rhombohedral ordered Sc$_{0.5}$Al$_{0.5}$N (R3m), uniaxially strained by -1.6% along [1$\bar{1}$00]
functional: PBEsol
bulk modulus: 170 GPa

cubic GaPd$_{2}$Sc (Fm$\bar{3}$m)
functional: PBEsol
bulk modulus: 147 GPa

trigonal magnesium germanium nitride (P3m1)
functional: PET-MAD-S 1.6 (machine-learned potential)
bulk modulus: 137 GPa

tetragonal CaPbSe$_{2}$ (P4/mmm)
functional: PBEsol
bulk modulus: 53 GPa

trigonal Hf$_{2}$N$_{3}$Ti (P$\bar{3}$m1)
functional: PBEsol
bulk modulus: 285 GPa

NaNCO (R3m), +1% biaxial strain in the (11-20) plane
functional: PBEsol
bulk modulus: 25 GPa

trigonal CTaV (P3m1)
functional: PET-OMat-S (machine-learned potential)
bulk modulus: 221 GPa

palladinite (palladium(II) oxide), at p = 10 GPa
functional: PBEsol
bulk modulus: 229 GPa